Crystal; Space group; Theory; Remark; Energy of mixing from Mn2IrRh2PtAl2 and Mn2IrRh2PtGa2 in the P-4m2 structure [meV/atom]
Al1 Ga3 Ir2 Mn4 Pt2 Rh4; Fmm2, orthorhombic; DFT-r2SCAN; doubtful: it includes the strain energy of another functional's geometry; -0.675
Al1 Ga1 Ir1 Mn2 Pt1 Rh2; I212121, orthorhombic; DFT-r2SCAN; doubtful: it includes the strain energy of another functional's geometry; -0.755
Al3 Ga1 Ir2 Mn4 Pt2 Rh4; Fmm2, orthorhombic; N12; doubtful: it includes the strain energy of another functional's geometry; -0.492